DFT results

At the GGA-PBEsol level, the (110) surface plane of tetragonal RhCuAl2 (space group No. 123) (thickness t = 8.4 Å) shows a nearest-neighbor distance averaged over all atoms of 2.533 Å, a slab thickness d between the centres of the outermost atoms of 6.453 Å and a shortest interatomic contact of 2.471 Å.
At the GGA-PBEsol level, the (110) surface plane of half-Heusler zirconium nickel tin (thickness t = 8.6 Å) shows a nearest-neighbor distance averaged over all atoms of 2.529 Å, a slab thickness d between the centres of the outermost atoms of 6.710 Å and a shortest interatomic contact of 2.470 Å.
According to PBE+D3(BJ), a two-dimensional crystal of 6H-cadmium iodide (space group No. 164) (number of layers: 2) has a nearest-neighbor distance averaged over all atoms of 2.999 Å, a vertical height h between the lowest and highest atoms of 10.33 Å and a mean interlayer distance of 6.861 Å.
At the DFT-LDA level, the (101) surface plane of tetragonal Na2Au (space group No. 140) (thickness t = 8.7 Å) shows a nearest-neighbor distance averaged over all atoms of 2.832 Å, a slab thickness d between the centres of the outermost atoms of 7.404 Å and a shortest interatomic contact of 2.713 Å.
According to GGA-PBEsol, the (101) surface plane of tetragonal LaFe2P2 (space group No. 139) (thickness t = 10.7 Å) (remark: doubtful) has a nearest-neighbor distance averaged over all atoms of 2.334 Å, a slab thickness d between the centres of the outermost atoms of 9.650 Å and a shortest interatomic contact of 2.125 Å.
According to GGA-PBEsol, the (110) surface plane of monoclinic Li2ScAg2 (space group No. 12) (thickness t = 10.4 Å) has a nearest-neighbor distance averaged over all atoms of 2.673 Å, a slab thickness d between the centres of the outermost atoms of 10.74 Å and a shortest interatomic contact of 2.551 Å.
At the GGA-PBE level, a thin film exposing the (010) face of cobalt ditelluride (CoTe2) (about 9 Å thick, with selenium in place of the outermost tellurium) shows a nearest-neighbor distance averaged over all atoms of 2.474 Å, a vertical height h between the lowest and highest atoms of 7.668 Å and a first-neighbor distance from a substitutional site to the film's host atoms of 2.383 Å.
According to GGA-PBEsol, the (010) surface plane of orthorhombic LiC (space group No. 71) (thickness t = 12.0 Å) has a nearest-neighbor distance averaged over all atoms of 1.721 Å, a slab thickness d between the centres of the outermost atoms of 10.71 Å and a shortest interatomic contact of 1.256 Å.
At the r²SCAN level, the (0001) surface of β-MoSi2 (space group P6222) (11.0 Å film) shows a nearest-neighbor distance averaged over all atoms of 2.501 Å, a slab thickness d between the centres of the outermost atoms of 8.840 Å and a shortest interatomic contact of 2.442 Å.
At the GGA-PBEsol level, the (010) surface plane of orthorhombic NbW (space group No. 67) (thickness t = 6.8 Å) shows a nearest-neighbor distance averaged over all atoms of 2.727 Å, a slab thickness d between the centres of the outermost atoms of 4.592 Å and a shortest interatomic contact of 2.686 Å.
At the DFT-LDA level, a thin film exposing the (100) face of HgZnF4 (~10 Å thick ({110} of the parent tetragonal lattice), outermost F replaced by Br) shows a nearest-neighbor distance averaged over all atoms of 2.105 Å, a vertical height h between the lowest and highest atoms of 10.94 Å and a first-neighbor distance from a substitutional site to the film's host atoms of 2.472 Å.
According to DFT-LDA, the (110) surface plane of tetragonal PtNiSi2 (space group No. 99) (thickness t = 9.2 Å) has a nearest-neighbor distance averaged over all atoms of 2.330 Å, a slab thickness d between the centres of the outermost atoms of 7.066 Å and a shortest interatomic contact of 2.260 Å.